DFT results

| formula | case | theory | ionization energy [eV] |
|---|---|---|---|
| antifluorite lithium oxide | (110) surface, slab thickness = 11.5 Å | HSE06@PBE | 6.15 |